amorphous SiO2 with 1.4 free OH per nm², one impact of a neutral 25 eV Xe atom, incident along the normal, on a line that passes 0.34 Å from O 0.6 Å below the top and 1.46 Å from Si 1.2 Å below the top, slab at 0 K / r2SCAN molecular dynamics (remark: the total energy wasn't well conserved; one trajectory, not a mean; a learned potential made the glass) / largest kinetic energy acquired by a recoiling O atom of the target 3.89 eV / largest kinetic energy acquired by a recoiling Si atom of the target 1.58 eV / largest kinetic energy acquired by a recoiling H atom of the target 0.36 eV